Computed values

Within GGA-PBE, nitrogen-site oxygen in WMoN2 (#194) (on 1 of 16 sublattice sites) is found to have an average DOS within approximately ±0.4 eV of the Fermi level of 0.403 states/eV per atom.
Aluminum-site silicon (4-fold site) in BaAl4 (#139) (Si doping level: 2.08%) was studied in GGA-PBEsol, where its average DOS within approximately ±0.4 eV of the Fermi level equals 0.286 states/eV per atom.
3C-SiC was studied in r²SCAN (remark: doubtful: it includes the strain energy of another functional's geometry), where its formation energy equals -0.36 eV atom⁻¹. When it is measured, the formation enthalpy is -65.3 kJ/mol (β, cubic, 298 K).
Within GGA-PBE, a neutral Cu interstitial in alpha-CsHF2 (I4/mcm) (32-atom cell) is found to have a total magnetization of the cell of 1 Bohr magnetons and a maximum local spin moment of 0.519 Bohr magnetons.